DFT results

At the HSE06 hybrid DFT level, monoclinic Al15Ti8IrO40 (space group Pm) shows a computed band gap of 2.92 eV.
According to GGA-PBEsol, Zr4W3Re5 (space group R-3m) has a net moment of 0.00 μB/atom.